DD-r2SCANH with spin-orbit coupling predicts that As2Ga2Mg6Se5 (R-3m, no. 166) has a calculated band gap of 1.02 eV.